formula	symmetry	case	measured	functional	remark	result
hexagonal GST-147	P-3m1	Bi(Sb) center (site 1 of 2), 1/16 substitution	GeSb4Te7 (amorphous): optical gap = 0.5 eV (film, optical transmission)	r²SCAN+rVV10	-	theoretical widest DOS gap near the Fermi level E_F 0.358 eV; theoretical energy gap between occupied and unoccupied states 0.358 eV
Ni2Al5	R-3m	(11-20) surface, 7.1 Å film	-	DFT (r2SCAN)	doubtful: it includes the strain energy of another functional's geometry	E_surf 1.45 J/m²